Crystal, Symmetry, Theory, V/N [Å^3/atom]
Pb3ScAl3O6(PO4)2, P321, r²SCAN+rVV10, 13.1